{"formula": "h-boron nitride", "sg": "P63/mmc", "case": "Co interstitial defect (Co_i)", "xc": "r2SCAN+rVV10 with HSE06 band edges", "remark": "a lower state may be missing; less sure for a partly filled d or f shell; the host's gap may be too narrow", "transition level ε(1+/0) measured from the VBM [eV]": 3.98, "transition level ε(1+/0) measured down from the CBM [eV]": 1.54, "transition level ε(0/1-) measured from the VBM [eV]": 4.31, "transition level ε(0/1-) measured down from the CBM [eV]": 1.21}
{"formula": "aluminum arsenide", "case": "vacancy–C complex (Va_As–C_As), minimum-energy configuration at every charge state", "xc": "DD-r2SCAN", "remark": "not checked against measurements", "transition level ε(2+/0) measured from the VBM [eV]": 0.66, "shift per unit pressure of the (+2/0) defect level measured from the valence band edge, E_T − E_V [meV/GPa]": -84, "pressure coefficient of the energy separation from the (+2/0) level up to the CBM [meV/GPa]": 66}
{"formula": "m-hafnia", "case": "C interstitial defect (C_i)", "xc": "HSE", "remark": "a lower state may be missing; a charge may not be stable; the host's gap may be too narrow; this method missed its lab check", "transition level ε(2+/1+) measured from the VBM [eV]": 3.56, "transition level ε(2+/1+) measured down from the CBM [eV]": 2.12, "transition level ε(1+/0) measured from the VBM [eV]": 3.68, "transition level ε(1+/0) measured down from the CBM [eV]": 2.00}
{"formula": "tungstenite (tungsten disulphide)", "sg": "P63/mmc", "case": "Zn interstitial defect (Zn_i)", "xc": "HSE", "remark": "a lower state may be missing; this method missed its lab check", "transition level ε(2+/1+) measured from the VBM [eV]": 0.54, "transition level ε(2+/1+) measured down from the CBM [eV]": 1.05, "transition level ε(1+/0) measured from the VBM [eV]": 0.92, "transition level ε(1+/0) measured down from the CBM [eV]": 0.67}
{"formula": "zinc-blende GeSi", "case": "Ge-site Co (Co_Ge)", "xc": "r2SCAN with HSE06 band edges", "remark": "less sure for a partly filled d or f shell; this method missed its lab check", "transition level ε(0/1-) measured from the VBM [eV]": 0.68, "transition level ε(0/1-) measured down from the CBM [eV]": 0.41}
{"formula": "Hf adatom on free-standing monolayer 2H-MoSe2", "xc": "r2SCAN+rVV10 + spin-orbit coupling", "remark": "such values missed their lab check", "transition level ε(2+/1+) measured from the VBM [eV]": -0.40, "transition level ε(2+/1+) measured down from the CBM [eV]": 1.86, "(+2/+1) transition level referenced to vacuum [eV]": -5.88}
{"formula": "monoclinic ZrO2", "sg": "P21/c", "case": "Li on Zr's site", "xc": "G₀W₀@r2SCAN + r2SCAN relaxation energies", "remark": "a charge may not be stable; the host's gap may be too narrow; the carriers probably lie mostly on the host's atoms; not converged with the cell's size; not checked against measurements", "transition level ε(1+/0) measured from the VBM [eV]": 1.67, "transition level ε(0/1-) measured from the VBM [eV]": 1.15}
{"formula": "HfZrO4", "sg": "Pc", "case": "vacancy of O next to a vacancy of O, an ordered alloy, in its lowest form at each charge", "xc": "DD-r2SCAN", "remark": "its two charges lie on unlike sites or axes; not checked against measurements", "transition level ε(2+/1+) measured from the VBM [eV]": 4.15, "shift per unit pressure of the (+2/+1) defect level measured from the valence band edge, E_T − E_V [meV/GPa]": -5, "pressure coefficient of the energy separation from the (+2/+1) level up to the CBM [meV/GPa]": 18}
{"formula": "hexagonal La2O3", "sg": "P-3m1", "case": "Bi on La's site", "xc": "HSE", "remark": "spin-orbit coupling matters here, and is left out; r2SCAN misplaces the host's 4f levels; the host's gap may be too narrow", "transition level ε(0/3-) measured from the VBM [eV]": 4.03, "transition level ε(0/3-) measured down from the CBM [eV]": 1.24, "transition level ε(3-/4-) measured from the VBM [eV]": 4.23, "transition level ε(3-/4-) measured down from the CBM [eV]": 1.04}
{"formula": "ScAl7N8", "sg": "Cm", "case": "Al-site W (W_Al), ordered compound, not a random alloy, Wyckoff site 2a, 4 × N at d_avg = 1.91 Å", "xc": "r2SCAN with HSE06 band edges", "remark": "spin-orbit coupling matters here, and is left out; less sure for a partly filled d or f shell; the host's gap may be too narrow", "transition level ε(1-/2-) measured from the VBM [eV]": 4.86, "transition level ε(1-/2-) measured down from the CBM [eV]": 0.49}
{"formula": "silicon", "case": "Se–Sb complex (Se_Si–Sb_Si), total magnetization (μB): 0 for q = +1, 1 for q = 0", "xc": "r²SCAN", "remark": "it has rearranged away from the named sites; depends on the cell's size; this method missed its lab check", "transition level ε(1+/0) measured from the VBM [eV]": 0.68, "transition level ε(1+/0) measured down from the CBM [eV]": 0.09}
{"formula": "interstitial In in a-SiCN:H with 39 at.% H", "case": "average of the lowest-energy sites of the cells", "xc": "HSE06 on r2SCAN geometries", "remark": "not checked against measurements; the glass is a bond-switching model", "transition level ε(1+/0) measured from the VBM [eV]": 2.82}